HSE06 run on ZrO2 [P42/nmc], interstitial Cu (remark: a further charge may be stable; a lower state may be missing; this method missed its lab check) finished: highest stable charge = 3 e, lowest stable charge = -1 e
LC-ωPBE-D3(BJ)/SMD//B3LYP-D4 run on aqueous cleavage of the In-O bond of In(OH)2(H2O)-OZn(OH)(H2O)2 (a cluster model of an oxide of In, Ga, Zn or Sn, such as IGZO or ITO) by oxalic acid, microsolvated by 3 extra waters, 1 mol/L etchant, metal binds the entering ligand first (remark: this method missed its lab check; includes the metal's uptake of water; the metal may hold too few waters; forms with a further bridge, which can be much lower, were left out) finished: Gibbs energy of the product complex relative to the separated reactants (25 °C) = -66.8 kJ/mol
r²SCAN ΔSCF on r²SCAN+rVV10 geometries run on OH-terminated m-HfO2(-111) (terminal OH: 2.3 nm⁻², bridging OH: 2.3 nm⁻²), Cl atom (in Cl3Hf; bonded to Hf, and to Hf of the surface; Cl-Hf 2.50 Å, Cl-surface Hf 2.69 Å) of the adsorbed product of the step O-H* + HfCl4 → O-HfCl3* + HCl, coverage = 0.76/nm2 (remark: its lab check passed, but had no case like this; the product may have lower forms) finished: core-level Cl 2p3/2 binding energy (from the vacuum level of the adsorbate-free surface, calibrated to one measured line) = 203.93 eV
r2SCAN run on reduced-density amorphous InGaZnO4 (ρ = 5.53 g cm⁻³), O atom (neighbours Ga at 1.84 Å (which has 3 O), Zn at 1.95 Å (4 O), In at 2.16 Å (6 O); 3.06 Å from the defect) at an O vacancy (charge 0; the missing O was bonded to 1 In, 2 Ga and 1 Zn; nearest metals Ga at 1.7 Å, Zn at 1.8 Å, In at 2.4 Å, Ga at 2.5 Å and Ga at 3.4 Å) (remark: such values missed their lab check; a learned potential made the glass) finished: quadrupole coupling C_Q of ¹⁷O = 4.38 MHz, field-gradient asymmetry η = 0.80